First-principles data

Calculations on Ir on Si's site in β-Si3N4 (space group P63/m) (net spin 1 μB at charge -2 and 0 μB at charge -3, in a metastable form at charge -2) with HSE (remark: the spin is unsure; such values missed their lab check) yield a reorganisation energy λ for q = -2, starting at the q = -3 equilibrium geometry of 1.46 eV and a reorganisation energy λ for q = -3, starting at the q = -2 equilibrium geometry of 1.05 eV.